Calculated properties

At the r²SCAN+rVV10 level, rhombohedral Na2SrHgBr6 (R3) shows a Hg quadrupolar coupling constant CQ (absolute value) of 13.9 MHz and a highest nuclear quadrupole resonance frequency of mercury of 6.94 MHz.

According to DFT-HSE06, O on Sb's site in YPtSb (F-43m) (remark: further charges may be stable) has an acceptor ionization energy (0/-1) of 0.19 eV and a transition level ε(0/-1) measured down from the CBM of 0.60 eV.

At the r²SCAN+U with HSE06's shift level, a-Si0.71Al0.19La0.1O1.01N0.57 (remark: a learned potential made the glass) shows a calculated optical band gap (Tauc) of 4.987 eV and a refractive index (633 nm) of 1.786.

According to r²SCAN + spin-orbit coupling, tetragonal Sc2FeGa (P4/mmm) has an orbital moment of Fe for c-axis magnetisation of 0.052 μB and a μ_orb of Fe (spins ∥ a) of 0.058 μB.

At the DFT-r2SCAN level, tetragonal BaSrCa2Cu (P4/mmm) shows an electric field gradient Vzz at Ba of -1.21 ×10²¹ V/m², an EFG asymmetry parameter η at the Ba site of 0.00, a Ba quadrupolar coupling constant CQ (absolute value) of 6.92 MHz, a highest nuclear quadrupole resonance frequency of barium of 3.46 MHz, an electric field gradient Vzz at Sr of -8.00 ×10²¹ V/m² and an EFG asymmetry parameter η at the Sr site of 0.00.

According to HSE06 + spin-orbit coupling, p-type transport in trigonal ordered ZnSe0.8S0.2 (P3m1) has a 600 K Seebeck coefficient when doped to 1e+18 carriers per cubic centimeter of 518 uV/K, a 600 K Seebeck coefficient when doped to 1e+19 carriers per cubic centimeter of 326 uV/K, a 600 K Seebeck coefficient when doped to 1e+20 carriers per cubic centimeter of 176 uV/K and a 600 K Seebeck coefficient when doped to 1e+21 carriers per cubic centimeter of 75 uV/K.

According to DFT-r2SCAN, monoclinic Cu2CdSiTeSe3 (Cm) has an rms displacement of Si along the a axis at 298 K of 0.094 Å, a root mean square displacement (RMSD) of Si along the crystallographic b axis at 298 K of 0.095 Å, a root-mean-square displacement of silicon along the c axis at 298 K of 0.093 Å, an rms displacement of Te along the a axis at 298 K of 0.100 Å, a root mean square displacement (RMSD) of Te along the crystallographic b axis at 298 K of 0.107 Å and a root-mean-square displacement of tellurium along the c axis at 298 K of 0.111 Å.

At the r²SCAN+rVV10 level, tetragonal K2HgSnSe4 (I-42m) shows a root-mean-square displacement of selenium along the c axis at 298 K of 0.124 Å and an rms vibrational amplitude of selenium in a direction perpendicular to c at 298 K of 0.122 Å.

According to DFT-r2SCAN, Cu2Au2Sn (P4/mbm) has an Au quadrupolar coupling constant CQ (absolute value) of 162 MHz and a highest nuclear quadrupole resonance frequency of gold of 81.9 MHz.

At the DFT-r2SCAN level, triclinic Ti2Ta (P-1) shows a Curie–Weiss temperature of -46 K.

According to HSE06 + spin-orbit coupling, Sn4TeS3 (Pm) has an undoped electrical conductivity over relaxation time along the third principal axis at 300 K of 2.1e-06 ×10¹⁸ per Ω m s.

According to DFT-r2SCAN, monoclinic PdAu2Ga4 (C2/m) has an Au quadrupolar coupling constant CQ (absolute value) of 259 MHz and a highest nuclear quadrupole resonance frequency of gold of 148 MHz.